Calculated properties

## Hg3CdSeTe3 (Amm2, orthorhombic)
Stillinger-Weber (force field) results
bulk modulus: 45 GPa

## Co3PtSi4 (R3, rhombohedral)
DFT (PBEsol) results
remark: without LO-TO splitting
highest zone-center phonon frequency: 406 cm⁻¹